Calculated properties

| Crystal | Symmetry | System | Method | Remark | Result |
|---|---|---|---|---|---|
| strontium calcium titanium oxide SrCaTi2O6 | I-42m | neutral O vacancy (site 2 of 2), supercell size: 40 atoms | DFT (PBEsol) | doubtful: the moment doesn't fit the electron count, so bands are partly filled on this k-mesh | total magnetic moment per cell 0.632 μ_B; highest spin magnetic moment among all atomic sites 0.048 μ_B |
| yttrium scandium aluminum nitride YScAl2N4 | R-3m | C incorporated on the N sublattice (next to 3 Al and 3 Y), site fraction 1/16 | HSE06 hybrid DFT | doubtful | total magnetic moment per cell 0.250 μ_B; highest spin magnetic moment among all atomic sites 0.087 μ_B |
| Ruddlesden–Popper Ti2Sr3O7 | - | neutral O vacancy (site 3 of 3), supercell size: 48 atoms | DFT (PBE) | doubtful: the moment doesn't fit the electron count, so bands are partly filled on this k-mesh | total magnetic moment per cell 0.894 μ_B; highest spin magnetic moment among all atomic sites 0.084 μ_B |
| HfSeTe | - | I incorporated on the Te sublattice in a sheet, 14.3% I-doped | DFT (PBE) | doubtful | total magnetic moment per cell 0.000 μ_B; highest spin magnetic moment among all atomic sites 0.000 μ_B |
| ilmenite-type manganese metastannate | - | Nb incorporated on the Sn sublattice, site fraction 1/8 | DFT (PBE) | doubtful | total magnetic moment per cell 0.029 μ_B; highest spin magnetic moment among all atomic sites 4.066 μ_B |
| Al3GaP3As | Pmm2 | neutral Al-on-P antisite (site 3 of 3), supercell size: 32 atoms | TASK | doubtful: the moment doesn't fit the electron count, so bands are partly filled on this k-mesh | total magnetic moment per cell 1.333 μ_B; highest spin magnetic moment among all atomic sites 0.165 μ_B |
| WO3 | P4/mmm | neutral O vacancy (site 2 of 2), under +2% of biaxial strain in the (001) plane, 32-atom cell | WC | doubtful | total magnetic moment per cell 0.166 μ_B; highest spin magnetic moment among all atomic sites 0.037 μ_B |
| Ti3SnS8 | - | Nb substituting for Ti in a sheet, 1 in 9 | r2SCAN meta-GGA | doubtful | total magnetic moment per cell 0.500 μ_B; highest spin magnetic moment among all atomic sites 0.176 μ_B |
| GeSiO4 | Pmn21 | N substituting for O (next to 1 Ge and 2 Si), 6.25% N | DFT-LDA | - | total magnetic moment per cell 1 μ_B; highest spin magnetic moment among all atomic sites 0.293 μ_B |
| Mo4S4SeTe3 | P3m1 | V substituting for Mo (next to 6 S), 25% V | LDA+U | - | total magnetic moment per cell 1.086 μ_B; highest spin magnetic moment among all atomic sites 1.330 μ_B |
| HfZrSnSe6 | P3m1 | neutral Se vacancy (site 5 of 6), 36-atom cell | PBE+D3(BJ) | doubtful: the moment doesn't fit the electron count, so bands are partly filled on this k-mesh | total magnetic moment per cell 1.34 μ_B; highest spin magnetic moment among all atomic sites 0.204 μ_B |
| anatase TiO2 | I41/amd | N substituting for O, under +2.4% of biaxial strain in the (001) plane, 1 in 20 | DFT (PBE) | - | total magnetic moment per cell 1 μ_B; highest spin magnetic moment among all atomic sites 0.543 μ_B |
| VCoSi | I-4m2 | neutral V-on-Co antisite, under -1% of biaxial strain in the (001) plane (on the ordered crystal's own axes), 24-atom cell | DFT (PBE) | doubtful: the moment doesn't fit the electron count, so bands are partly filled on this k-mesh | total magnetic moment per cell 3.535 μ_B; highest spin magnetic moment among all atomic sites 1.070 μ_B |
| SnP2O7 (stannic pyrophosphate) | P-1 | F incorporated on the O sublattice (site 5 of 7), site fraction 1/28 | DFT (PBE) | - | total magnetic moment per cell 1 μ_B; highest spin magnetic moment among all atomic sites 0.154 μ_B |
| CoAl (cobalt monoaluminide) | C2/m | neutral Al-on-Co antisite, supercell size: 36 atoms | DFT (PBEsol) | doubtful | total magnetic moment per cell 3.467 μ_B |
| ReSTe | I-4m2 | neutral S-on-Re antisite, 24-atom cell | DFT (PBEsol) | doubtful | total magnetic moment per cell 0.428 μ_B; highest spin magnetic moment among all atomic sites 0.111 μ_B |
| layered hexagonal aluminium nitride | - | neutral interstitial N, supercell size: 48 atoms | DFT (PBE) | - | total magnetic moment per cell 1 μ_B; highest spin magnetic moment among all atomic sites 0.173 μ_B |
| hafnium zirconium tin nitride Hf2ZrSn3N8 | P1 | neutral Sn vacancy (site 3 of 3), supercell size: 28 atoms | r2SCAN meta-GGA | - | total magnetic moment per cell 4 μ_B; highest spin magnetic moment among all atomic sites 0.617 μ_B |
| magnesium copper oxide Mg3CuO4 | Pm-3m | Fe incorporated on the Mg sublattice, site fraction 1/12 | HSE06 hybrid DFT | doubtful: a missing or small moment may come from starting with too little spin, or none | total magnetic moment per cell 2.003 μ_B |
| magnesium zinc oxide Mg3Zn5O8 | Amm2 | neutral Zn vacancy (site 3 of 3), supercell size: 32 atoms | DFT-LDA | - | total magnetic moment per cell 1.962 μ_B; highest spin magnetic moment among all atomic sites 0.283 μ_B |
| BiSb3Te6 | Cm | Si incorporated on the Sb sublattice (site 3 of 3), site fraction 1/9 | PBE0 | doubtful | total magnetic moment per cell 0.000 μ_B; highest spin magnetic moment among all atomic sites 0.000 μ_B |
| Al3NO3 | R-3m | C substituting for N, 1 in 4 | DFT (PBE) | doubtful | total magnetic moment per cell 1 μ_B |
| HfZrTi2O8 | Cmm2 | P substituting for O (site 2 of 4), 6.25% P | DFT (PBE) | - | total magnetic moment per cell 1 μ_B; highest spin magnetic moment among all atomic sites 0.795 μ_B |
| ScNaSe2O6 | Pnma | Hf incorporated on the Sc sublattice, site fraction 1/4 | DFT (PBEsol) | doubtful: two programs disagree under PBEsol | total magnetic moment per cell 1.002 μ_B; highest spin magnetic moment among all atomic sites 0.225 μ_B |
| gallium aluminum tin oxide Ga2Al2SnO8 | C2/m | P incorporated on the O sublattice (next to 2 Al and 1 Sn), 6.25% P-doped | DFT (PBE) | doubtful | total magnetic moment per cell 1 μ_B |
| SiGe | P3m1 | P incorporated on the Ge sublattice, site fraction 1/18 | DFT (PBE) | doubtful | total magnetic moment per cell 0.498 μ_B; highest spin magnetic moment among all atomic sites 0.012 μ_B |
| SD-Li2PNO2 | - | neutral N vacancy, supercell size: 48 atoms | PBE+D3 | - | total magnetic moment per cell 1 μ_B; highest spin magnetic moment among all atomic sites 0.286 μ_B |
| TiHf3S4Se4 | P3m1 | neutral Se vacancy (site 1 of 4), supercell size: 48 atoms | DFT (PBEsol) | doubtful: the moment doesn't fit the electron count, so bands are partly filled on this k-mesh | total magnetic moment per cell 1.233 μ_B; highest spin magnetic moment among all atomic sites 0.181 μ_B |
| Li4NH (lithium nitride hydride) | C2/c | C incorporated on the N sublattice, site fraction 1/4 | DFT (PBE) | - | total magnetic moment per cell 1 μ_B; highest spin magnetic moment among all atomic sites 0.343 μ_B |
| indium aluminum oxide InAlO3 | R3c | Pb incorporated on the In sublattice, site fraction 1/8 | LAK | - | total magnetic moment per cell 1 μ_B; highest spin magnetic moment among all atomic sites 0.263 μ_B |
| Zr3GeO8 | I-42m | neutral Zr vacancy (8-fold site), supercell size: 24 atoms | r2SCAN meta-GGA | - | total magnetic moment per cell 4 μ_B; highest spin magnetic moment among all atomic sites 0.551 μ_B |
| Si6Ge5Sn | P3m1 | Mn substituting for Si (site 4 of 6), 1 in 18 | r²SCAN+rVV10 | - | total magnetic moment per cell 3 μ_B; highest spin magnetic moment among all atomic sites 3.441 μ_B |